Calculated properties

SnCd3S4 (P4/mmm, No. 123); r2SCAN-L; D(E) averaged from about 0.4 eV below to about 0.4 eV above EF 0.101 states/eV per atom
In3MoZr4 (P4/mmm, No. 123); WC; D(E) averaged from about 0.4 eV below to about 0.4 eV above EF 0.665 states/eV per atom
Ag3CuIn8 (P422), neutral Ag interstitial, 24-atom cell; GGA-PBEsol; D(E) averaged from about 0.4 eV below to about 0.4 eV above EF 0.337 states/eV per atom
SnTaSe2 (P63/mmc, No. 194), vanadium-for-tantalum substitution, 1 out of 8; GGA-PBEsol; D(E) averaged from about 0.4 eV below to about 0.4 eV above EF 0.397 states/eV per atom
rutile-type WO2, sulfur-for-oxygen substitution, 12.5% S-doped; GGA-PBEsol (remark: doubtful: the cells may differ in a second way, such as a distortion that only some of them made, so their differences needn't come from the stated change); D(E) averaged from about 0.4 eV below to about 0.4 eV above EF 0.318 states/eV per atom
V2NAs (P63/mmc, No. 194), tin-for-vanadium substitution, 1 out of 16; LDA (VWN); D(E) averaged from about 0.4 eV below to about 0.4 eV above EF 0.801 states/eV per atom
YCaS2 (P63/mmc, No. 194), strontium-for-calcium substitution, 1 out of 8; HISS; D(E) averaged from about 0.4 eV below to about 0.4 eV above EF 0.298 states/eV per atom
In3Pt2La3 (P-62m, No. 189), neutral lanthanum vacancy defect, 24 atoms per supercell; GGA-PBEsol; D(E) averaged from about 0.4 eV below to about 0.4 eV above EF 0.712 states/eV per atom
Ti2RhCo5 (I4/mmm), neutral Rh vacancy, 32-atom cell; N12; D(E) averaged from about 0.4 eV below to about 0.4 eV above EF 1.356 states/eV per atom; spin polarisation near the Fermi level -28.83 %; total spin magnetic moment of the cell 12.72 μB; maximum spin magnetic moment on a single atom 0.830 μB
1T-NbSe2; TM; D(E) averaged from about 0.4 eV below to about 0.4 eV above EF 0.540 states/eV per atom
Sn4AgNi2 (R-3m, No. 166), platinum-for-nickel substitution, 1 out of 8; r²SCAN; D(E) averaged from about 0.4 eV below to about 0.4 eV above EF 0.348 states/eV per atom
VHf3O8 (C2/m, No. 12); GGA-PBEsol; D(E) averaged from about 0.4 eV below to about 0.4 eV above EF 0.299 states/eV per atom; spin polarisation near the Fermi level 98.45 %; maximum spin magnetic moment on a single atom 0.864 μB
ordered In0.5Ga0.5Sb (R3m, No. 160); HSE; D(E) averaged from about 0.4 eV below to about 0.4 eV above EF 0.031 states/eV per atom
4Hb-TaS2 (P63/mmc); r2SCAN+D3(BJ)-ATM; D(E) averaged from about 0.4 eV below to about 0.4 eV above EF 0.509 states/eV per atom
GaCu2RuSc4 (R-3m, No. 166), tin-for-gallium substitution, 1 out of 4; WC; D(E) averaged from about 0.4 eV below to about 0.4 eV above EF 0.624 states/eV per atom
Al5Cu2Ag3 (Cm, No. 8); LDA; D(E) averaged from about 0.4 eV below to about 0.4 eV above EF 0.273 states/eV per atom
MnCo2Ge (Fm-3m), Ti substituting for Co, 1 in 16; GGA-PBEsol (remark: doubtful); D(E) averaged from about 0.4 eV below to about 0.4 eV above EF 0.517 states/eV per atom; spin polarisation near the Fermi level 26.77 %; total spin magnetic moment of the cell 37.23 μB; maximum spin magnetic moment on a single atom 2.983 μB
ordered Sr0.5Ca0.5Ag (Pmma, No. 51); r²SCAN; D(E) averaged from about 0.4 eV below to about 0.4 eV above EF 0.543 states/eV per atom
Ta4SnC2As (P-6m2), neutral C vacancy, 32-atom cell; TASK; D(E) averaged from about 0.4 eV below to about 0.4 eV above EF 0.344 states/eV per atom
ordered Ta3W0.5Mo0.5 (I4/mmm, No. 139), neutral molybdenum antisite on the tungsten site, 32 atoms per supercell; GGA-PBEsol; D(E) averaged from about 0.4 eV below to about 0.4 eV above EF 1.073 states/eV per atom
AlW2Ti2C3 (P-6m2, No. 187), cadmium-for-aluminum substitution (next to 6 Al and 6 W), 12.5% Cd-doped; HSE (remark: doubtful: the cells may differ in a second way, such as a distortion that only some of them made, so their differences needn't come from the stated change); D(E) averaged from about 0.4 eV below to about 0.4 eV above EF 0.341 states/eV per atom
Sn2Mo2S7Te (Cm), Se substituting for S (site 4 of 5), 1 in 28; r²SCAN; D(E) averaged from about 0.4 eV below to about 0.4 eV above EF 0.381 states/eV per atom
SnHfS3Te (Cm, No. 8), neutral hafnium vacancy defect (4-fold site), 24 atoms per supercell; HSE06+D3(BJ); D(E) averaged from about 0.4 eV below to about 0.4 eV above EF 0.025 states/eV per atom
PdNi2Si2 (P4/mbm); GGA-PBEsol; D(E) averaged from about 0.4 eV below to about 0.4 eV above EF 0.183 states/eV per atom; Hill shear modulus 73.43 GPa; Hill Young's modulus EH 197.0 GPa; second-order elastic constant C11 330.4 GPa; second-order elastic constant C12 150.4 GPa; second-order elastic constant C13 161.4 GPa
Ta2Pt9Al (P4/mmm), Ti substituting for Ta, 1 in 4; r2SCAN+D3(BJ); D(E) averaged from about 0.4 eV below to about 0.4 eV above EF 0.522 states/eV per atom
Sn3Sr (R-3m, No. 166), barium-for-strontium substitution (site 1 of 2), 1 out of 8; vdW-DF2; D(E) averaged from about 0.4 eV below to about 0.4 eV above EF 0.459 states/eV per atom
Rh2Pd (P-3m1), neutral B interstitial, 27-atom cell; r²SCAN; D(E) averaged from about 0.4 eV below to about 0.4 eV above EF 1.421 states/eV per atom
Pt2WGe3 (Pmc21, No. 26), neutral platinum antisite on the germanium site (next to 2 Pt and 4 W), 24 atoms per supercell; HSE12; D(E) averaged from about 0.4 eV below to about 0.4 eV above EF 0.263 states/eV per atom
RhTi2 (I4/mmm, No. 139), indium-for-rhodium substitution, 11.1% In-doped; r²SCAN; D(E) averaged from about 0.4 eV below to about 0.4 eV above EF 0.603 states/eV per atom
Co6Fe5Mn (C2/m, No. 12); HSE; D(E) averaged from about 0.4 eV below to about 0.4 eV above EF 0.122 states/eV per atom; spin polarisation near the Fermi level 85.34 %; maximum spin magnetic moment on a single atom 3.604 μB
Al3CuNiPt (P3m1, No. 156), cadmium-for-copper substitution, 1 out of 6; HISS; D(E) averaged from about 0.4 eV below to about 0.4 eV above EF 0.201 states/eV per atom
TaHfSe (P4/nmm, No. 129), neutral hafnium vacancy defect, 24 atoms per supercell; r²SCAN; D(E) averaged from about 0.4 eV below to about 0.4 eV above EF 0.539 states/eV per atom